We ran PBEsol on cubic CdTe and found that its birefringence (extraordinary less ordinary index) is 0.000. When CaHfN2 in I-42d is calculated with r²SCAN (remark: doubtful: two programs disagree under PBEsol), the birefringence (extraordinary less ordinary index) is 0.056. We ran r²SCAN on CsScS2O8 in P-3m1 (on the lattice of RbScS2O8) (remark: doubtful: two programs disagree under PBEsol) and found that its birefringence (extraordinary less ordinary index) is -0.035. We ran PBEsol on Pb2HfZrO6 in R3 (remark: doubtful) and found that its birefringence (extraordinary less ordinary index) is -0.106. When Fr₂AgInCl₆ in Fm3̄m, No. 225 is calculated with PBEsol, the birefringence (extraordinary less ordinary index) is 0.000. When PdIn₂F₆ in Fm3̄m, No. 225 is calculated with PBEsol, the birefringence (extraordinary less ordinary index) is 0.000 and the lowest optical phonon at the zone centre (negative if imaginary) is 16.62 cm⁻¹.